First-principles data

[PBEsol on HSE06 geometries] α-GaN, pair made of gallium-site lithium and nitrogen-site oxygen (Li_{Ga}–O_{N}), charge 0, spin 1/2, about Cs symmetry, nucleus: Ga with 4 N at 1.94 to 1.95 Å, 4.38 Å from the atom with the most spin, mean of 2 alike (remark: the isotropic part lacks core polarization): gallium-69 contact hyperfine constant = -9.40 MHz, ⁶⁹Ga anisotropic hyperfine parameter b (A∥ = a + 2b) = 0.98 MHz